First-principles data

We ran r2SCAN meta-GGA on the Sr-In compound SrIn2 (space group P63/mmc) and found that its mass density is 5.89 g/cm³, its energy above the lowest-energy combination of other phases is -101 meV per atom, its cohesive energy of the solid is 2.82 eV atom⁻¹ and its density of states at the Fermi level is 0.11 per eV per atom.

We ran r2SCAN meta-GGA on magnesium silicide (MgSi5) (space group P31m) and found that its mass density is 2.28 g/cm³, its energy above the lowest-energy combination of other phases is 70 meV per atom, its cohesive energy of the solid is 4.16 eV atom⁻¹ and its density of states at the Fermi level is 0.07 per eV per atom.